[TASK] Pb2TiO4 (No. 139), fixed Ca2TiO4 cell (remark: doubtful): hole effective mass (harmonic mean over directions) = 0.425 m₀
[DFT (PBEsol)] PbMnZnF6 (No. 149) (remark: doubtful): hole effective mass (harmonic mean over directions) = 5.091 m₀
[DFT (PBEsol)] RaSr4O5 (No. 12): hole effective mass (harmonic mean over directions) = 1.843 m₀
[r2SCAN+D3(BJ)-ATM] C22H32Se4 (No. 2): hole effective mass (harmonic mean over directions) = 1.649 m₀
[r2SCAN+D4] ordered In0.75Al0.25P0.75As0.25 (No. 156), -0.75% biaxial strain parallel to (0001): hole effective mass (harmonic mean over directions) = 0.229 m₀, strain energy Es = 1.408 meV atom⁻¹, ⟨σ∥⟩ (tension positive) = -1.186 GPa
[DFT (PBEsol)] LaCrO3 (R-3c), +3% biaxial strain in the (10-10) plane, other dimensions held (remark: doubtful): hole effective mass (harmonic mean over directions) = 7.280 m₀
[TM] BeZn2Se2Te (P3m1), +2.25% biaxial strain in the (10-10) plane, other dimensions held: hole effective mass (harmonic mean over directions) = 0.326 m₀
[HSE06+D3] CBrN (No. 59) (remark: doubtful): hole effective mass (harmonic mean over directions) = 1.930 m₀
[DFT (r2SCAN)] Y2S2Se (No. 12): hole effective mass (harmonic mean over directions) = 0.502 m₀, relative energy E_rel (reference: Immm ordering) = 23.60 meV atom⁻¹
[r2SCAN+rVV10] RbKSrCr2O8 (No. 160), +4.5% biaxial strain parallel to (0001) (remark: doubtful): hole effective mass (harmonic mean over directions) = 3.330 m₀
[GLLB-SC] chalcopyrite lithium aluminum ditelluride: hole effective mass (harmonic mean over directions) = 0.484 m₀
[hybrid DFT (HSE06)] CsInZnSe2 (No. 67) (remark: doubtful): hole effective mass (harmonic mean over directions) = 0.135 m₀
[HSE06+D3(BJ)] C4H6O2 (Fdd2) (remark: doubtful): hole effective mass (harmonic mean over directions) = 4.881 m₀
[DFT (PBEsol)] BeZn4Se5 (No. 82): hole effective mass (harmonic mean over directions) = 0.271 m₀
[WC] B1 baria, sheared by +1.5% between the [001] and [110] axes (remark: doubtful): hole effective mass (harmonic mean over directions) = 0.998 m₀
[DFT (PBEsol)] Ba2Ag2ZnO2S2 (No. 139): hole effective mass (harmonic mean over directions) = 0.738 m₀, G_VRH = 39.74 GPa, isotropic Young's modulus in the Voigt–Reuss–Hill (VRH) scheme = 101.7 GPa, second-order elastic constant C11 = 138.9 GPa, second-order elastic constant C12 = 75.51 GPa